First-principles data

Crystal	Space group	Case	Functional	Remark	Result
SnOS	P4/nmm	-	DFT-PBE	doubtful	c 7.924 angstrom
β-PtO2	Pnnm	+1.2% equibiaxial strain in (001)	DFT-r2SCAN	-	V/N 11 Å3/atom